Simulation summary

Formula, Space group, Case, Theory, Remark, Result
MoMnAs, F-43m, "(110) surface, 7.9 Å film", PET-OMat-S (machine-learned potential), -, surface energy σ 1.8 J m-2
Mg2SiO4, P-3m1, "Ir substituting for Mg (site 1 of 2), 1 in 12", HSE12, -, calculated ε(lowest unoccupied) − ε(highest occupied) 2.744 eV; net spin magnetic moment per cell 1 Bohr magnetons; maximum spin magnetic moment on a single atom 0.823 Bohr magnetons
ScNi9In2, C2/m, "Ga substituting for In, 1 in 6", DFT (r2SCAN), -, lattice parameter a 8.277 Å; b lattice parameter 4.780 Å; unit cell dimension c 8.280 Å; avg. dopant–NN distance (16 neighbors) 2.871 Å; lattice volume change on a per-atom basis -0.858 %
KScSe₂(112̄0), No. 160, 9.8 Å thick, optB88-vdW, -, ionization potential (IP) 4.5 eV
Mg₂RuH₆, No. 225, -, vdW-DF-C09, doubtful: it includes the strain energy of another functional's geometry, formation energy -0.4 eV atom⁻¹
Sc₂ZrO(101̄0), No. 194, 10.9 Å thick, DFT (r2SCAN), -, mean NN distance 2.394 Å; slab thickness d between the centres of the outermost atoms 9.767 Å; shortest nearest-neighbor distance 2.140 Å
In₂HfCl₂Br₄, No. 12, -, DFT-PBEsol, -, volume per atom 30 Å^3/atom
Tl₃BO₃, No. 176, "V_O[0], 28-atom supercell", DFT (r2SCAN), -, mean outward displacement of first-shell atoms from the defect site 0.012 Å; max. displacement of host atoms 0.296 Å
Cd₄MgS₃Te₂, No. 8, -, SevenNet-0 (machine-learned potential), -, formation energy -0.7 eV atom⁻¹
Cs₂Sb₂Al₂O₇, No. 164, "Rb_Cs, substituted fraction x = 1/6", PBEsol+D3, doubtful: it includes the strain energy of another functional's geometry, substitution energy 0.1 eV
LaPtPdIn, P63mc, -, DFT (r2SCAN), -, lattice parameter a 4.643 Å; unit cell dimension c 9.444 Å; ρ_calc 10.46 g/cm³; mean NN distance 2.860 Å; shortest nearest-neighbor distance 2.775 Å
Na₂LaYTe₃S, No. 6, -, optB88-vdW, doubtful: it includes the strain energy of another functional's geometry, formation energy -1.6 eV atom⁻¹
Y₂Sc₃AlN₆, No. 5, "V_Y[0] (site 1 of 2), 48-atom supercell", optB86b-vdW, doubtful, net spin magnetic moment per cell 1 Bohr magnetons
IrPt3, P4/nmm, "(100) surface, 8.2 Å film", DFT-PBEsol, -, workfunction 5.4 eV
ordered SnS₁.₅Te₀.₅, No. 6, "Bi_Sn (site 2 of 4), substituted fraction x = 1/8", r2SCAN+D3(BJ), -, substitution energy 0.9 eV
Pt₃Ag₅(110), No. 123, 7.9 Å thick, DFT (r2SCAN), -, surface energy σ 1.3 J m-2
cubic BaFeO3, Pm-3m, "Zr substituting for Ba, 1 in 8", PBEsol+DMFT, -, largest long-lived d-shell local moment in the paramagnetic state 3.960 Bohr magnetons; largest instantaneous d-shell magnetic moment 4.091 Bohr magnetons
Mg₂C₃, No. 58, -, DD-PBE0, -, calculated largest gap near EF 2.721 eV; calculated ε(lowest unoccupied) − ε(highest occupied) 2.721 eV
V₂Ir₃Zn, No. 123, -, MS0, -, mean density of states in a window of roughly ±0.4 eV centred on EF 0.802 states/eV per atom
NiZnAl₄(110), No. 141, 8.2 Å thick, DFT-PBEsol, -, mean density of states in a window of roughly ±0.2 eV centred on EF 0.450 states/eV per atom
Sr₄Cu₄Bi₃Sb, No. 44, -, DFT-PBEsol, -, polycrystalline longitudinal sound velocity 3.576 km/s; transverse acoustic velocity vT in polycrystalline form 2.114 km/s; θD from elastic constants 234.4 K
K₅AuCl₄, No. 12, "Ba_K (next to 6 Cl), substituted fraction x = 1/25", r2SCAN+D3(BJ), doubtful, net spin magnetic moment per cell 0.498 Bohr magnetons; maximum spin magnetic moment on a single atom 0.018 Bohr magnetons
SrAu₄ZnIn, No. 119, -, DFT (LDA), -, mean density of states in a window of roughly ±0.2 eV centred on EF 0.365 states/eV per atom
MoIr(110), No. 123, 7.7 Å thick, DFT (LDA), doubtful: it includes the strain energy of another functional's geometry, surface energy σ 3.6 J m-2
Mg₅Ag₄Cu, No. 123, -, PET-OMat-S (machine-learned potential), -, modulus of rigidity (Hill average) 29.06 GPa; modulus of elasticity (Hill average) 75.56 GPa; elastic stiffness coefficient c11 82.25 GPa; elastic stiffness coefficient c12 51.56 GPa; elastic stiffness coefficient c13 55.27 GPa; elastic stiffness coefficient c33 78.11 GPa
Ag₂Au₇Cu, No. 6, -, PET-OMat-S (machine-learned potential), -, formation energy 0.0 eV atom⁻¹
Rb₂PdF₆(111), No. 225, 19.8 Å thick, DFT-PBEsol, -, surface energy σ 0.1 J m-2
ZnIn2Se4, -, "Li substituting for Zn in a sheet, 1 in 4", r2SCAN+D3(BJ), doubtful: it includes the strain energy of another functional's geometry, substitution energy 0.4 eV
tetragonal Cr₂B, -, "Te_B, substituted fraction x = 1/8", PBEsol+DMFT, -, largest long-lived d-shell local moment in the paramagnetic state 0.316 Bohr magnetons; largest instantaneous d-shell magnetic moment 1.990 Bohr magnetons
tetragonal SrTiO₃, -, "Cu_Ti, substituted fraction x = 1/8", WC, doubtful: it includes the strain energy of another functional's geometry, substitution energy 9.7 eV
K₃NbSeTe₃, No. 160, "V_K[0], 32-atom supercell", DFT (r2SCAN), -, calculated largest gap near EF 1.354 eV; calculated ε(lowest unoccupied) − ε(highest occupied) 0.000 eV
Cd4HgS4Se, P1, "Cl substituting for S (site 4 of 4), 1 in 16", r2SCAN+D3(BJ)-ATM, doubtful: it includes the strain energy of another functional's geometry, substitution energy 0.2 eV